DFT results

crystal & space group & theory & result \\
\hline
Ge3Si & Imm2, orthorhombic & MS0 & calculated VBM–CBM gap 0.6 eV \\
MnNi2 & C2/m & MEAM (force field) & V/N 11 Å³ per atom \\